With optB88-vdW//rev-vdW-DF2, we obtain for the reaction cyclo[C(CH2CH3)CH2CH2CHCH]* → EtCpH* + H* on Ni/Si-terminated NiSi(010) (axes b < a < c) (EtCpH: 1-ethylcyclopentadiene) (remark: the same calculation in rev-vdW-DF2 missed its lab check) a reaction barrier measured from the adsorbed reactant of 0.57 eV.

With r2SCAN+rVV10//rev-vdW-DF2, we obtain for N2H4(ads) → 2 NH2(ads) on Rh(111) with 6.0 preadsorbed Cl atoms per nm² (1.01 nm² cell) (remark: the same calculation in rev-vdW-DF2 missed its lab check on clean surfaces' barriers; the barrier may be too low, as DFT didn't follow the whole path; the slab's lower magnetic state isn't used) a reaction barrier measured from the adsorbed reactant of 0.95 eV, a reverse barrier referenced to the products adsorbed separately of 1.59 eV and a ΔE_TS relative to the clean surface (gas-phase reference for both) of 0.21 eV.

Calculations on N2H4* → NH2NH* + H* on Mo(110) already carrying 10.7 × 10¹⁴ F adatoms/cm² (1.12 nm² cell) with rev-vdW-DF2 (remark: this method missed its lab check on clean surfaces' barriers; the layer has a lower arrangement that the search missed; the layer rearranges into a higher form than its reference, and a lower one may exist) yield a reaction barrier measured from the adsorbed reactant of 1.10 eV, a reverse barrier referenced to the products adsorbed separately of 1.76 eV and a ΔE_TS relative to the clean surface (gas-phase reference for both) of 0.08 eV.

Calculations on the surface reaction Ru(CH3NC(CH3)NCH2)_ads → Ru_ads + CH3NC(CH3)NCH2_ads on Ru(10-15) with RPBE//rev-vdW-DF2 (remark: the barrier may be too low, as DFT didn't follow the whole path) yield a reaction barrier measured from the adsorbed reactant of 1.08 eV.

Calculations on Ir(cyclo[C(CHCH3)CHCHCHCH])(cod)* → Ir(cod)* + cyclo[C(CHCH3)CHCHCHCH]* on Ir(111) (cod: 1,5-cyclooctadiene) with RPBE//rev-vdW-DF2 yield a reaction barrier measured from the adsorbed reactant of 0.27 eV.

Calculations on the reaction Ti(N(CH3)2)2(NH)Cl2* → Ti(N(CH3)2)2Cl2* + NH* on N/Ti-terminated TiN(100) with RPBE//rev-vdW-DF2 yield a reaction barrier measured from the adsorbed reactant of 2.14 eV.

Calculations on the reaction CH3Cl* → CH3* + Cl* on Si-terminated ZrSi2(021) (axes c < a < b) with rev-vdW-DF2 (remark: this method missed its lab check) yield a reaction barrier measured from the adsorbed reactant of 0.47 eV and an apparent activation barrier, referenced to the gas-phase reactant of 0.00 eV.

With RPBE//rev-vdW-DF2, we obtain for the reaction EtCpH* → (EtCp)* + H* on Al/Ni-terminated NiAl(110) (EtCpH: 1-ethylcyclopentadiene) (remark: the reactant is unbound in this method, so this means little) a reaction barrier measured from the adsorbed reactant of 0.57 eV.

Calculations on the reaction cyclo[CCHCHCHCH]* → cyclo[CCCHCHCH]* + H* on Al/Ir-terminated IrAl(110) with r2SCAN+rVV10//rev-vdW-DF2 (remark: the same calculation in rev-vdW-DF2 missed its lab check) yield a reaction barrier measured from the adsorbed reactant of 0.41 eV.

Calculations on H abstraction from adsorbed cyclo[CH2CH2CH2CH2CH2CH2CH2CH2] giving adsorbed cyclo[CH2CH2CH2CH2CH2CH2CH2CH] and adsorbed H on Al-terminated θ-CuAl2(001) with optB88-vdW//rev-vdW-DF2 (remark: the same calculation in rev-vdW-DF2 missed its lab check) yield a reaction barrier measured from the adsorbed reactant of 1.49 eV and an apparent activation barrier, referenced to the gas-phase reactant of 0.83 eV.

Calculations on the decomposition of chemisorbed or physisorbed CH2CHCH to surface-bound CH2CCH and H on Al/Rh-terminated RhAl(110) with rev-vdW-DF2 (remark: this method missed its lab check) yield a reaction barrier measured from the adsorbed reactant of 0.82 eV.

With rev-vdW-DF2, we obtain for the reaction Mo(NH2)F* → MoF* + NH2* on Mo/N-terminated β-Mo2N(001) (remark: this method missed its lab check) a reaction barrier measured from the adsorbed reactant of 1.00 eV.

Calculations on the elementary step C2H2* → CHC* + H* on the Ru/Si-terminated (110) surface of RuSi in the CsCl structure type with r2SCAN+rVV10//rev-vdW-DF2 (remark: the same calculation in rev-vdW-DF2 missed its lab check) yield a reaction barrier measured from the adsorbed reactant of 1.31 eV and an apparent activation barrier, referenced to the gas-phase reactant of -0.78 eV.

With r2SCAN+rVV10//rev-vdW-DF2, we obtain for the dissociation of adsorbed AlHCl into adsorbed AlH and Cl on Co(0001) (remark: the same calculation in rev-vdW-DF2 missed its lab check; the saddle is mainly another motion than the bond's breaking) a reaction barrier measured from the adsorbed reactant of 0.06 eV.